DFT results

r2SCAN, with HSE06's ε∞ predicts that Gd3GaO6 (space group Cmc21) has a static εr of 14.5. As measured, Gd0.3Ga0.1O0.6 (alloy) has a static permittivity of 20.8 (film, stack on GaAs including 1 nm Ga2O3 template layer, quasi-static C-V). HSE06 hybrid DFT predicts that Nd2O2(O2) (space group C2/m) has a static εr of 13.1. r2SCAN meta-GGA predicts that orthorhombic Ag2GeS3 (space group Cmc2_1) has a static εr of 10.3. r2SCAN+U, with HSE06's ε∞ gives manganese(II) titanate-I a static εr of 21.2. In the lab, MnTiO3 (R-3) shows a static permittivity of 20.4 (ceramic, microwave frequency). HSE06 hybrid DFT predicts that monoclinic TeSO4 (space group Cc) has a static εr of 15.7.